Simulation summary

formula  symmetry  case  method  result
orthorhombic Sr2CdGeO5  Pmm2  -  r2SCAN  atomic volume 15.4 Å³/atom
orthorhombic YAlZrO5  Amm2  at p = 6 GPa  r2SCAN  directionally averaged hole effective mass (harmonic mean) 1.980 m₀
hexagonal Ta2W3N5  P-6m2  (0001) plane strained biaxially by +1.6%  PET-OMAD-S (machine-learned potential)  atomic volume 10.5 Å³/atom
WMo  Cmmm  -  SCAN  theoretical bandgap energy 0.00 eV